DFT results

When the reaction MoO2Cl2 → MoO2Cl* + Cl* at a full inhibitor layer of acetic acid (bound by AcOH → C2H3O2* + ½ H2; 6.7 per nm²) on clean (111) surface of copper (1.48 nm² cell, gas at 10 Pa) is calculated with transition-state theory on r2SCAN+rVV10 (remark: not checked against measurements; from a constrained structure, not a true saddle; the inhibitors move aside, over an unknown barrier; the top may be a constrained point on the way into the layer; with estimated vibrations), the Arrhenius activation energy at 400 °C, relative to the adsorbed state is 0.47 eV, the log10 of the frequency factor for reaction of the adsorbed molecule in s⁻¹ at 400 °C is 12.6, the common logarithm of the forward reaction rate coefficient (per second, from the adsorbed state) at 400 °C is 9.0, the log10 of the back-reaction rate constant in s⁻¹ at 400 °C is 5.5 and the log10 of forward reaction events per site per second at 400 °C, disregarding the reverse reaction is -0.3.
We ran transition-state theory on optB88-vdW//r2SCAN+rVV10 on the reaction WOCl4 → WOCl4* (between the inhibitors) at a full inhibitor layer of butanethiol (bound by BuSH → C4H9S* + ½ H2; 6.1 per nm²), less one molecule per cell, on clean (110) surface of tungsten (1.48 nm² cell, gas at 10 Pa) (remark: not checked against measurements; a lower path may exist; from a constrained structure, not a true saddle; its electronic state is in doubt; the adsorbed precursor is ionized, so this holds only at about one per cell; the inhibitors move aside, over an unknown barrier; the reference layer relaxed to a lower form; the top may be a constrained point on the way into the layer; with estimated vibrations) and found that its Arrhenius activation energy at 400 °C, relative to the adsorbed state is 0.31 eV and its common logarithm of the forward reaction rate coefficient (per second, from the adsorbed state) at 400 °C is 9.9.
We ran transition-state theory on rev-vdW-DF2//r2SCAN+rVV10 on the reaction HfCl4 → HfCl3* + Cl* at a full inhibitor layer of 3-hexyne (bound by hexyne → C6H9* + ½ H2; 3.2 per nm²), less one molecule per cell, on clean (0001) surface of ruthenium (1.57 nm² cell, gas at 10 Pa) (remark: not checked against measurements; from a constrained structure, not a true saddle; the top may be a constrained point on the way into the layer; with estimated vibrations) and found that its Arrhenius activation energy at 250 °C, relative to the adsorbed state is 0.35 eV and its log10 of forward reaction events per site per second at 250 °C, disregarding the reverse reaction is -1.0.
When the reaction [C8H18O3P]* + Mo(CO)6 → [C8H18O3P]Mo(CO)5* + CO at a full inhibitor layer of octylphosphonic acid (bound by OctPO3H2 + OH* → PC8H18O3* + H2O; 4.1 per nm²) on amorphous SiO2 with 4.1 OH per nm² (1.45 nm² cell, gas at 10 Pa) is calculated with transition-state theory on HSE06-D3(BJ)//r2SCAN+rVV10 (remark: not checked against measurements; a higher saddle may lie on the way; one patch of a glass that a learned potential made; the slab has a lower form; with estimated vibrations), the Arrhenius activation energy at 250 °C, relative to the adsorbed state is 3.34 eV, the common logarithm of the forward reaction rate coefficient (per second, from the adsorbed state) at 250 °C is -20.0, the log10 of the back-reaction rate constant in s⁻¹ at 250 °C is 12.4 and the log10 of the reactive sticking coefficient at 250 °C is -32.5.
When the reaction aniline → C6H6N* + H* (by C-H scission, on the surface's metal atoms) on bare cubic TaN(100), distorted (1.54 nm² cell, gas at 10 Pa) is calculated with transition-state theory on rev-vdW-DF2//r2SCAN+rVV10 (remark: this method missed its lab check on sticking probabilities; a structure isn't fully relaxed; its electronic state is in doubt; the ideal slab's distortion is peculiar to this cell), the Arrhenius activation energy at 250 °C, relative to the adsorbed state is 1.26 eV, the common logarithm of the forward reaction rate coefficient (per second, from the adsorbed state) at 250 °C is 1.5, the log10 of the back-reaction rate constant in s⁻¹ at 250 °C is 0.3 and the log10 of the reactive sticking coefficient at 250 °C is 0.0.
When the reaction Ru(dmbd)(CO)2* + H2 → RuH(CO)2(dmbd·H)* (and then RuC8H12O2 leaves to the gas) on Si(100)-(2×1), with one H on each dimer atom, carrying the product of Ru(dmbd)(CO)3 → Ru(dmbd)(CO)2* + CO (1.18 nm² cell, gas at 10 Pa) is calculated with transition-state theory on rev-vdW-DF2//r2SCAN+rVV10 (remark: not checked against measurements; an approximate top, which may be no true saddle), the Arrhenius activation energy at 250 °C, relative to the adsorbed state is 1.23 eV, the common logarithm of the forward reaction rate coefficient (per second, from the adsorbed state) at 250 °C is 0.8, the log10 of the back-reaction rate constant in s⁻¹ at 250 °C is 6.9 and the log10 of the reactive sticking coefficient at 250 °C is -11.9.
When the reaction O-H* + Si(nPr)(OMe)3 → O-Si(nPr)(OMe)2* + MeOH (Si(nPr)(OMe)3 = trimethoxy(propyl)silane) on OH- and NH-terminated β-Si₃N₄(0001) (6.0 OH/nm², 6.0 NH/nm²) (1.50 nm² cell, gas at 10 Pa) is calculated with transition-state theory on r2SCAN+rVV10 (remark: this method missed its lab check on sticking probabilities; a lower path may exist; the slab has a lower form), the Arrhenius activation energy at 250 °C, relative to the adsorbed state is 1.14 eV, the log10 of the frequency factor for reaction of the adsorbed molecule in s⁻¹ at 250 °C is 11.6, the common logarithm of the forward reaction rate coefficient (per second, from the adsorbed state) at 250 °C is 0.6, the log10 of the back-reaction rate constant in s⁻¹ at 250 °C is 2.1 and the log10 of the reactive sticking coefficient at 250 °C is -9.6.
When the reaction O-H* + MoO2(acac)2 → O-MoO2(acac)* + Hacac (MoO2(acac)2 = bis(acetylacetonato)dioxomolybdenum) at a full inhibitor layer of acetylacetone (enol) (bound by Hacac + OH* → C5H7O2* + H2O; 3.6 per nm²), less one molecule per cell, on OH-terminated amorphous Al₂O₃ (7.2 OH nm⁻²) (1.11 nm² cell, gas at 10 Pa) is calculated with transition-state theory on ωB97M-V//r2SCAN+rVV10 (remark: not checked against measurements; crowded by its periodic images; from a constrained structure, not a true saddle; one patch of a glass that a learned potential made; the inhibitors move aside, over an unknown barrier; the slab has a lower form; the top may be a constrained point on the way into the layer; with estimated vibrations), the Arrhenius activation energy at 250 °C, relative to the adsorbed state is 1.06 eV and the common logarithm of the forward reaction rate coefficient (per second, from the adsorbed state) at 250 °C is -0.2.